BiPO4 in I41/a / PBEsol / c33: 196.7 GPa / c44: 37.55 GPa / ν (Hill average): 0.397 / vL (polycrystal): 5.195 km/s / transverse sound velocity vt of the polycrystalline aggregate: 2.150 km/s / θD^el: 319.1 K
thallium copper sulfide TlCu4S3 in P4/mmm / PBEsol / c33: 73.78 GPa / c44: 18.22 GPa / ν (Hill average): 0.363 / vL (polycrystal): 3.489 km/s / transverse sound velocity vt of the polycrystalline aggregate: 1.617 km/s / θD^el: 212.0 K
Ge2Sc2Se5 in R3m / r²SCAN+rVV10 / c33: 31.76 GPa / c44: 12.99 GPa / ν (Hill average): 0.239
Y2Sc2Ge2N in I4/mmm / PBEsol / c33: 192.4 GPa / c44: 47.64 GPa / ν (Hill average): 0.229 / vL (polycrystal): 6.028 km/s / transverse sound velocity vt of the polycrystalline aggregate: 3.574 km/s / θD^el: 438.5 K
sodium tantalum nitride NaTaN2 in I-42d / PBEsol / c33: 93.78 GPa / c44: 45.46 GPa / ν (Hill average): 0.278 / vL (polycrystal): 4.346 km/s / transverse sound velocity vt of the polycrystalline aggregate: 2.412 km/s / θD^el: 320.8 K
SrFe2PAs in I4mm / PBEsol / c33: 82.59 GPa / c44: 57.59 GPa / ν (Hill average): 0.246 / vL (polycrystal): 5.194 km/s / transverse sound velocity vt of the polycrystalline aggregate: 3.013 km/s / θD^el: 390.1 K
Mg2Zr2Li intermetallic in I4/mmm / HSE06 (remark: doubtful: it relaxed to a cell whose proportions differ from the given one's by over 8%) / c33: 75.26 GPa / c44: 60.37 GPa / ν (Hill average): 0.235 / vL (polycrystal): 5.350 km/s / transverse sound velocity vt of the polycrystalline aggregate: 3.150 km/s / θD^el: 377.4 K
zirconium palladium silicide ZrPd3Si2 in P6/mmm / HSE06 / c33: 316.4 GPa / c44: 62.66 GPa / ν (Hill average): 0.359 / vL (polycrystal): 5.463 km/s / transverse sound velocity vt of the polycrystalline aggregate: 2.560 km/s / θD^el: 341.1 K
cadmium platinum hydride CdPtH6 in R-3 / WC / c33: 91.26 GPa / c44: 9.31 GPa / ν (Hill average): 0.346 / vL (polycrystal): 2.723 km/s / transverse sound velocity vt of the polycrystalline aggregate: 1.322 km/s / θD^el: 214.5 K
Ti5Pt3 intermetallic in P-4m2 / PBEsol / c33: 381.2 GPa / c44: 74.48 GPa / ν (Hill average): 0.306 / vL (polycrystal): 5.248 km/s / transverse sound velocity vt of the polycrystalline aggregate: 2.774 km/s / θD^el: 372.3 K
Pd2In2Sn intermetallic in P-3m1 / PBEsol / c33: 191.5 GPa / c44: 38.57 GPa / orientationally averaged unscreened plasma frequency: 5.252 eV / intraband plasma frequency ωp (E ∥ ab): 5.821 eV / bare c-axis plasma frequency ωp,c: 3.870 eV / product of resistivity and electron mean free path, averaged over directions: 17.27 10⁻¹⁶ Ω m²
Mn4BC in I422 / PBEsol / c33: 349.7 GPa / c44: 138.8 GPa / ν (Hill average): 0.353 / vL (polycrystal): 7.910 km/s / transverse sound velocity vt of the polycrystalline aggregate: 3.774 km/s / θD^el: 623.3 K
tantalum niobium carbide Ta2Nb4C3 in P3m1 / PBEsol / c33: 464.6 GPa / c44: 76.96 GPa / ν (Hill average): 0.313 / vL (polycrystal): 6.118 km/s / transverse sound velocity vt of the polycrystalline aggregate: 3.189 km/s / θD^el: 443.5 K
ZrHf3N4 in I4/mmm / PBEsol / c33: 617.4 GPa / c44: 122.2 GPa / ν (Hill average): 0.257 / vL (polycrystal): 6.367 km/s / transverse sound velocity vt of the polycrystalline aggregate: 3.643 km/s / θD^el: 533.8 K
lanthanum ruthenium cobalt arsenide LaRuCoAs2 in I-4m2 / HSE06 / c33: 130.6 GPa / c44: 56.94 GPa / ν (Hill average): 0.272 / vL (polycrystal): 4.990 km/s / transverse sound velocity vt of the polycrystalline aggregate: 2.794 km/s / θD^el: 353.3 K
sodium zinc oxide Na2ZnO2 in I4/mmm / PBEsol / c33: 171.3 GPa / c44: 11.42 GPa / ν (Hill average): 0.296 / vL (polycrystal): 4.849 km/s / transverse sound velocity vt of the polycrystalline aggregate: 2.608 km/s / θD^el: 357.1 K